Calculated properties

Calculations on PtGe on InGaAs2(110) with r2SCAN yield an interface energy of 0.752 J/m². With r2SCAN, we obtain for a TiV/a-ZrO2 stack (remark: a learned potential made the glass; this method failed a lab check: effective work function on HfO₂) an effective work function of 3.85 eV. With r2SCAN+rVV10 with HSE06 band edges, we obtain for Pt(001) on CdF2(110) (fluorite structure) an electron barrier of 1.65 eV. Calculations on the CrVSi4 (12-2) surface in P2, no. 3 with r2SCAN yield a surface energy of 1.95 J/m². Calculations on the β-Al0.25In0.25Ga1.5O3/β-Al0.5In0.5GaO3 heterojunction grown on β-Al0.25In0.25Ga1.5O3(010) with a dielectric-dependent hybrid + SOC yield an electron barrier from the first layer into the second of -0.0712 eV, a calculated first layer's gap of 4.94 eV and a calculated second layer's gap of 4.69 eV. Calculations on the BaSiN2 (010) [Cmce]/Au2O3 (010) [Fdd2] heterojunction with r2SCAN+rVV10 with HSE06 band edges yield a valence offset (film less substrate) of 0.757 eV and a conduction offset (film less substrate) of 2.39 eV. Calculations on the KBr (100) [Fm-3m]/MoTe2 (0001) [P63/mmc] heterojunction with r2SCAN+rVV10 with HSE06 band edges yield a valence offset (film less substrate) of -1.63 eV and a conduction offset (film less substrate) of 2.67 eV. With a dielectric-dependent hybrid + SOC, we obtain for the KNb0.75Sb0.25O3/LaGaO3 heterojunction grown on KTaO3(001) (remark: this method failed a lab check: barrier for electrons) an electron barrier from the first layer into the second of 2.47 eV.